DFT results

Calculations on HfPtS2Te2 (Pm, No. 6) (+1% biaxial strain in the (001) plane) with rev-vdW-DF2 (remark: doubtful) yield an electronic density of states near the Fermi level (within about 0.2 eV) of 0.154 states/eV per atom.

Calculations on BaPtGe (P-6m2, No. 187) (on the lattice of BaPtSb) with WC yield an electronic density of states near the Fermi level (within about 0.2 eV) of 0.907 states/eV per atom.